{"compound": "ZnCrAs2O7", "space_group": "P21/c", "method": "r2SCAN+U shifted to the HSE06 gap", "theoretical onset–gap separation (E_onset − E_gap) [eV]": 0.79, "E_onset (direct absorption, α = 10/μm) [eV]": 5.90, "α at 589 nm (direct transitions only) [per μm]": 0.00, "limiting efficiency of a 0.5-micrometre-thick solar cell based on the direct absorption spectrum [%]": 7.1}
{"compound": "LaOS", "space_group": "Cmce", "method": "r2SCAN shifted to the HSE06 gap", "theoretical onset–gap separation (E_onset − E_gap) [eV]": 0.70, "E_onset (direct absorption, α = 10/μm) [eV]": 4.35, "α at 589 nm (direct transitions only) [per μm]": 0.00, "limiting efficiency of a 0.5-micrometre-thick solar cell based on the direct absorption spectrum [%]": 2.0}